Simulation summary

BEEF-vdW predicts that Ba-site Mg (next to 8 Ba, 4 Ca and 2 Sr) in ordered Ba0.5Sr0.25Ca0.25 in P4mm, no. 99 (1 in 16) (remark: doubtful: it includes the strain energy of another functional's geometry) has a substitutional energy of 0.34 eV.

MACE-MPA-0 (machine-learned potential) predicts that Tl-site In in KTlO2 in R-3m, no. 166 (1 in 13) has a substitutional energy of -2.15 eV.

DFT (PBEsol) gives N-site Si (next to 3 In and 3 Sc) in ordered Sc0.5In0.5N in C2/c, no. 15 (1 in 16) a substitutional energy of 5.47 eV.

DFT (PBEsol) predicts that Mg-site Au in SrMg2InGe in I4mm, no. 107 (1 in 10) has a substitutional energy of -0.37 eV.

OFR2 predicts that Ir-site Sn in Hf2ZrIrN in Cmcm, no. 63 (1 in 6) (remark: doubtful: it includes the strain energy of another functional's geometry) has a substitutional energy of 1.79 eV.

AM05 predicts that Ta substituting for Nb in Nb3Cr3C in Fd-3m (1 in 12) (remark: doubtful: it includes the strain energy of another functional's geometry) has a substitutional energy of -0.25 eV.

DFT (PBEsol) gives Ta-site Ti in ordered Ta0.5Nb0.5W in P4/mmm, no. 123 (1 in 8) a substitutional energy of 0.34 eV.

SevenNet-l3i5 (machine-learned potential) predicts that Cu-site Mn in CuIn3As2Te2 in P-4m2, no. 115 (1 in 4) has a substitutional energy of 0.14 eV.